First-principles data

| formula | system | method | remark | minimum pseudocubic lattice parameter [Å] | length of the middle pseudocubic axis [Å] | largest pseudocubic lattice parameter [Å] |
|---|---|---|---|---|---|---|
| co-substituted antipolar Pbca-HfO$_2$ with Sc at a cation fraction of 6.25% and H at an anion fraction of 3.12% | fully relaxed, single Hf$_{30}$Sc$_2$O$_{62}$H$_2$ SQS | LDA | not checked against measurements | 4.946 | 5.004 | 5.167 |
| (Mg, Nb) co-doped monoclinic ZrO$_2$ (P21/c) with 6.25% Mg and 12.5% Nb on the cation sites | fully relaxed, single Zr$_{26}$Nb$_4$Mg$_2$O$_{64}$ SQS | PBEsol | not checked against measurements | 5.096 | 5.184 | 5.270 |
| ZrO$_2$, orthorhombic Pbca, antipolar, V_O site fraction 3.12%, uncompensated | epitaxially matched to polar-phase (111) at +2% in-plane biaxial strain, oriented to minimize its own energy, Zr$_{32}$O$_{62}$ cell | r2SCAN | not checked against measurements | 5.101 | 5.119 | 5.318 |
| (Ca, Ta) co-doped monoclinic HfO$_2$ (P21/c) with 6.25% Ca and 12.5% Ta on the cation sites | fully relaxed, single Hf$_{26}$Ta$_4$Ca$_2$O$_{64}$ SQS | r²SCAN+rVV10 | not checked against measurements | 5.092 | 5.184 | 5.253 |
| gadolinium–silicon co-doped tetragonal Hf$_{0.5}$Zr$_{0.5}$O$_2$ (P42/nmc), on 12.5% and 6.25% of cation sites respectively, with 3.12% of O sites vacant as compensation | fully relaxed, single Hf$_{13}$Zr$_{13}$Gd$_4$Si$_2$O$_{62}$ SQS | HSE06 | not checked against measurements; the tetragonal cell is distorted, and is tetragonal only on average | 5.089 | 5.140 | 5.156 |
| tetragonal (P42/nmc) ZrO$_2$ co-doped with 6.25 at.% Sr and 12.5 at.% Ta (cation basis) | fully relaxed, single Zr$_{26}$Ta$_4$Sr$_2$O$_{64}$ SQS | LDA | not checked against measurements; the tetragonal cell is distorted, and is tetragonal only on average | 5.051 | 5.064 | 5.123 |
| co-substituted antipolar Pbca-Hf$_{0.5}$Zr$_{0.5}$O$_2$ with Ta at a cation fraction of 12.5% and N at an anion fraction of 6.25% | fully relaxed, single Hf$_{14}$Zr$_{14}$Ta$_4$O$_{60}$N$_4$ SQS | LDA | not checked against measurements | 4.950 | 5.010 | 5.178 |
| polar orthorhombic (Pca21) HfO2 with Sc on 6.25% of the cation sites and compensating vacancies on 1.56% of the O sites | clamped to the polar phase's (111) plane at -1% biaxial strain, in its own lowest orientation, one quasi-random Hf30Sc2O63 cell | PBEsol | not checked against measurements | 5.005 | 5.037 | 5.196 |
| monoclinic (P21/c) ZrO2 with Sc on 6.25% of the cation sites and H on 3.12% of the anion sites | stress-free, one quasi-random Zr30Sc2O62H2 cell | PBEsol | not checked against measurements | 5.131 | 5.193 | 5.296 |
| Ag-doped, O-deficient tetragonal Hf$_{0.5}$Zr$_{0.5}$O$_2$ (P42/nmc) with Ag on 6.25% of cation sites and compensating vacancies on 4.69% of O sites | fully relaxed, single Hf$_{15}$Zr$_{15}$Ag$_2$O$_{61}$ SQS | LDA | not checked against measurements; the tetragonal cell is distorted, and is tetragonal only on average | 5.051 | 5.051 | 5.095 |
| orthorhombic antipolar Hf$_{0.5}$Zr$_{0.5}$O$_2$ (space group No. 61, Pbca) containing aluminum on 9.38% and vanadium on 9.38% of its cation sites | fully relaxed, single Hf$_{13}$Zr$_{13}$Al$_3$V$_3$O$_{64}$ SQS | PBEsol | not checked against measurements | 4.955 | 5.040 | 5.183 |
| aluminum-doped Hf$_{0.5}$Zr$_{0.5}$O$_2$, antipolar orthorhombic phase (Pbca), 12.5% of cation sites doped, 3.12% of oxygen sites vacant as compensation | epitaxial constraint: polar phase (111), biaxial strain 0%, orientation of lowest energy for this phase, 1 SQS, Hf$_{14}$Zr$_{14}$Al$_4$O$_{62}$ | r²SCAN+rVV10 | not checked against measurements | 4.983 | 5.036 | 5.210 |